At the r²SCAN level, a Ga atom (bonded to 4 O; 2.75 Å from the defect) at an O vacancy holding one H (charge +1; as H on metal; the missing O was bonded to 1 In, 1 Ga and 1 Zn; nearest metals Zn at 2.0 Å, Ga at 2.0 Å, In at 2.5 Å, Ga at 2.7 Å and Ga at 3.1 Å) in amorphous InGaZnO4 (remark: such values missed their lab check; a learned potential made the glass) shows a ⁷¹Ga quadrupolar coupling constant C_Q of -17.2 MHz and a ηQ of 0.49.